Calculated properties

NbS2 (space group No. 164) was studied in r2SCAN+rVV10, where its density of states within about 0.2 eV of the Fermi level equals 0.598 states/eV per atom and its mean Fermi velocity equals 4.505 10⁵ m/s.
Within DFT-PBEsol, ordered Ge0.25Si0.75 (space group No. 160) (external pressure of 3 GPa) is found to have a lowest optical phonon at the zone centre (negative if imaginary) of 82.75 cm⁻¹.
Within PW91, AuCuSnBi (space group No. 156) ((11-20) in-plane biaxial strain of +2%) is found to have a volume of 23.3 Å³/atom.
ZnSn3O4 (space group No. 99) (external pressure of 1.5 GPa) was studied in PBE+D3(BJ)+U, where its calculated smallest direct gap equals 1.147 eV.